[GGA-PBEsol] Ga₄PSb₃ (Amm2), neutral P self-interstitial, supercell size: 32 atoms, reference: pure elements: formation energy E_f = 1.47 eV